According to SevenNet-0 (machine-learned potential), Br3 Cl1 O4 Y4 in I4mm (remark: doubtful: the cell and its end members may not have kept one structure) has an alloy formation enthalpy from the P4/nmm parent compounds YOCl and YOBr of 2.799 meV/atom.

According to GGA-PBEsol, Br1 Cl3 O4 Y4 in I4mm (remark: doubtful: it includes the strain energy of another functional's geometry) has an alloy formation enthalpy from the P4/nmm parent compounds YOCl and YOBr of 19.75 meV/atom.